{"compound": "wurtzite CoO(0001) with 5.7 bridging OH per nm² (a model of cobalt's native oxide)", "system": "reaction HfCp(NMe2)3 → Hf(C5H5)(NMe2)2* + NMe2* (HfCp(NMe2)3 = (cyclopentadienyl)tris(dimethylamido)hafnium), 1.40 nm² cell", "method": "r2SCAN+rVV10", "remark": "not checked against measurements", "reaction energy (from the separated reactants to the adsorbed products) [eV]": -2.00}